AM05 predicts that a (110)-oriented La₂AsTe surface in P4/mmm (6.3 Å film) (remark: doubtful: it includes the strain energy of another functional's geometry) has a surface formation energy of 0.5 J/m².
DFT (PBEsol) gives a (101)-oriented Nb₃Ti₄ surface in I4/mmm (9.7 Å film) a surface formation energy of 2.2 J/m².
PET-OMAD-S (machine-learned potential) predicts that a (010)-oriented PtNbSi surface in Pnma (3.8 Å film) has a surface formation energy of 2.3 J/m².
MACE-MPA-0 (machine-learned potential) gives a (112̄0)-oriented InAgAu₂Sb surface in P3m1 (6.4 Å film) a surface formation energy of 0.5 J/m².